First-principles data

formula & case & functional & remark & result \\
\hline
amorphous multicomponent oxide with In, Ga and Zn cations in a mole ratio of 4:1:1 & O atom (bonded to 1 In, 1 Ga and 1 Zn at 1.85 to 2.17 Å), pristine, quenched model 5 & r2SCAN with semicore states & such values missed their lab check; a learned potential made the glass; the sign means little, as η is near 1 & oxygen-17 quadrupolar coupling C_Q 4.04 MHz \\
hydroxylated monoclinic ZrO2(-111), with 2.3 terminal OH, 2.3 bridging OH and 2.3 H2O per nm² & reaction O-H* + TiCl4 → O-TiCl3* + HCl (first ligand exchange), 1.33 nm² cell & transition-state theory on rev-vdW-DF2//r2SCAN+rVV10 & r2SCAN+rVV10 missed its lab check on barriers; a lower path may exist; other bonds change too & lg(k/s⁻¹) for passage over the barrier from the adsorbed state at 100 °C 2.1; lg(k/s⁻¹) for passage over the barrier from the adsorbed state at 200 °C 4.3; lg(k/s⁻¹) for passage over the barrier from the adsorbed state at 300 °C 5.7; lg(k/s⁻¹) for passage over the barrier from the adsorbed state at 400 °C 6.7 \\